Calculated properties

Formula, Space group, Theory, Average bond length from Ba to its 15 closest atoms [Å], Average bond length from Sr to its 15 closest atoms [Å]
Sn2Au4SrBa3, #5, r2SCAN, 3.723, 3.697